Calculated properties

With r2SCAN, we obtain for a vacancy–F defect pair (Vac_Ga–F_O) in beta-Ga2O3 in C2/m, monoclinic (charge -2, on the Ga site with 4 O at 1.84 to 1.87 Å, the Ga site with 4 O at 1.84 to 1.87 Å, the Ga site with 4 O at 1.84 to 1.87 Å and the O site with 3 Ga at 1.84 to 1.94 Å) (remark: such values missed their lab check, which had only other elements) an initial-state Ga 2p binding-energy shift from the perfect crystal (one atom 0.9 Å from the defect's centre) of -0.85 eV, an initial-state Ga 2p binding-energy shift from the perfect crystal (one atom 2.5 Å from the defect's centre) of -1.16 eV, an initial-state Ga 2p binding-energy shift from the perfect crystal (one atom 5.4 Å from the defect's centre) of -0.18 eV and an initial-state Ga 2p binding-energy shift from the perfect crystal (one atom 5.5 Å from the defect's centre) of -0.20 eV.
With r2SCAN, we obtain for a H–vacancy defect pair (H_i–Vac_As) in zinc blende AsGa in F-43m, cubic (in the q = 0 charge state) (remark: such values missed their lab check, which had only other elements; one k-point can split like atoms by about 0.3 eV) an initial-state Ga 2p binding-energy shift from the perfect crystal (one atom 2.0 Å from the defect's centre) of -0.66 eV, an initial-state Ga 2p binding-energy shift from the perfect crystal (one atom 2.3 Å from the defect's centre) of 0.33 eV, an initial-state Ga 2p binding-energy shift from the perfect crystal (one atom 2.4 Å from the defect's centre) of 0.32 eV, an initial-state Ga 2p binding-energy shift from the perfect crystal (one atom 2.9 Å from the defect's centre) of 0.71 eV and an initial-state Ga 2p binding-energy shift from the perfect crystal (one atom 5.0 Å from the defect's centre) of -0.20 eV.
Calculations on an O–F defect pair (O_N–F_N) in alpha-GaN (in the q = +1 charge state) with r2SCAN (remark: such values missed their lab check, which had only other elements) yield an initial-state Ga 2p binding-energy shift from the perfect crystal (one atom 4.7 Å from the defect's centre) of 0.33 eV.